Calculated properties

formula; space group; case; functional; remark; result
the aqueous cleavage of the Ge-Cl bond of Ge(OH)3-Cl by HCl; -; 3 further explicit waters, etchant at 1 mol/L, its parts already together, associative path; LC-ωPBE-D3(BJ)/SMD//B3LYP-D4; "this method missed its lab check; the change with temperature is unreliable"; log10 k (Eyring, per bond, k in s⁻¹, 80 °C, 1 M preassociated etchant) 6.9
(Li, Nb) co-doped layered hexagonal GaN with 16.7% Li and 16.7% Nb on the cation sites, layers held flat; -; no applied stress, one SQS realization with cell contents Ga32Li8Nb8N48; r²SCAN; "not checked against measurements; a structure has almost no gap, so the k-mesh may be too coarse"; total energy difference with respect to the wurtzite phase 174.7 meV per formula unit
reaction H2O2* → 2 OH* on Ir(111) precovered with 1.9 hfac per nm²; -; 1.61 nm² cell, hfac: hexafluoroacetylacetonate; rev-vdW-DF2; "not checked against measurements; an adsorbed state may be short-lived; the layer rearranges into a higher form than its reference, and a lower one may exist"; reaction energy relative to isolated adsorbed species, without coadsorbate interactions -2.31 eV
a-In–Ga–Zn–O with cation ratio In:Ga:Zn = 1:2:1; -; "O atom (bonded to 1 In, 2 Ga and 1 Zn; 3.00 Å from the defect) at an O vacancy holding one H (charge -1; as H on metal; the missing O was bonded to 2 Ga and 1 Zn; nearest metals Ga at 1.4 Å, Ga at 2.1 Å, Zn at 2.6 Å, Ga at 2.9 Å and Ga at 3.1 Å)"; HSE06 on r2SCAN geometries; "such values missed their lab check; a learned potential made the glass; it may ionize in a larger cell; metals trap two of the electrons, and in HSE06 such forms are almost never as stable as charge +1"; C_Q (e²qQ/h) of ¹⁷O 2.37 MHz
α-AlF3(01-12) at its sixfold site; -; ligand transfer F* + Ga(CH3)3 → CH3* + GaF(CH3)2, which hands CH3 to a top Al atom (originally bonded to 6 F), 1.92 nm² cell; ωB97M-V//r2SCAN+rVV10; "r2SCAN+rVV10 missed its lab check on barriers; a higher saddle may lie on the way; the barrier may be largely the molecule's release from another site; the saddle may be that of another motion"; "activation energy from the adsorbed state 1.30 eV; transition-state energy relative to the separated reactants -0.09 eV; transition-state energy relative to the adsorbed products 1.46 eV"
monoclinic ZrO2; P21/c; Nb on Zr's site next to interstitial H, charge +1, spin 1/2, about C1 symmetry, nucleus: Zr with 7 O at 2.05 to 2.28 Å, 3.43 Å from the atom with the most spin; DD-PBE0 on HSE06 geometries; not checked against measurements; quadrupolar coupling constant of ⁹¹Zr -24.8 MHz
monoclinic hafnia; P21/c, monoclinic; interstitial H atom next to substitutional Nb on the Hf site, total spin moment of 0 μB in the 0 charge state and 1 μB in the -1 charge state; r²SCAN; such values missed their lab check; "relaxation energy in charge state 0, from the equilibrium geometry of charge state -1 0.85 eV; dimensionless Huang–Rhys coupling constant S for the defect relaxing in charge state 0 from its charge -1 geometry 17; ħΩ (charge 0, 0/-1 configuration coordinate) 41 meV; relaxation energy in charge state -1, from the equilibrium geometry of charge state 0 0.82 eV; dimensionless Huang–Rhys coupling constant S for the defect relaxing in charge state -1 from its charge 0 geometry 17; ħΩ (charge -1, 0/-1 configuration coordinate) 40 meV"
SiC (polytype 3C, space group F-43m, dopant Se, Si-site dopant occupancy 3.12%, concentration 1.5×10²¹ cm⁻³); -; non-SOC calculation, ordered array of charge-neutral dopants, undoped r2SCAN cell parameters, dopant point group -43m; LAK on r2SCAN geometries; "not checked against measurements; another form is close in energy, and other methods may prefer it"; "VBM energy of the doped crystal relative to the pristine VBM, after alignment at the host cores -0.097 eV; unfolded weight at the valence band edge Ev 99 %; Se contribution to the valence band maximum 0.5 %; CBM energy of the doped crystal relative to the pristine CBM, after alignment at the host cores -0.232 eV; unfolded weight at the conduction band edge Ec 97 %; Se character at the bottom of the conduction band 9.0 %"